First-principles data

DFT-LDA predicts that ordered HgSe0.25S0.75 (space group Cm) (remark: doubtful: it includes the strain energy of another functional's geometry) has an energy of mixing ΔE_mix (reference states: HgSe and HgS, both in space group P63mc) of 4.522 meV atom⁻¹.